{"compound": "magnesite (magnesium carbonate)", "method": "HSE06@PBE", "theoretical largest Eg near the Fermi energy [eV]": 7.248, "theoretical energy gap between occupied and unoccupied states [eV]": 7.248}
{"compound": "gallium(III) nitride", "system": "neutral H in an interstitial position, 36-atom simulation cell", "method": "mBJ", "theoretical largest Eg near the Fermi energy [eV]": 2.925, "theoretical energy gap between occupied and unoccupied states [eV]": 0.000, "measured": "undoped GaN (hexagonal, P63mc): band gap = 3.4 eV"}
{"compound": "Mg3ZnO4", "space_group": "R-3m", "system": "neutral O interstitial, 32-atom cell", "method": "HSEsol", "theoretical largest Eg near the Fermi energy [eV]": 4.704, "theoretical energy gap between occupied and unoccupied states [eV]": 4.704}
{"compound": "GaInO3", "space_group": "R32", "system": "neutral In antisite on the Ga site, 40-atom simulation cell", "method": "DFT (r2SCAN)", "theoretical largest Eg near the Fermi energy [eV]": 2.360, "theoretical energy gap between occupied and unoccupied states [eV]": 2.360, "measured": "undoped GaInO3 (β-Ga2O3 type, C2/m): band gap = 3.3 eV (approximate)"}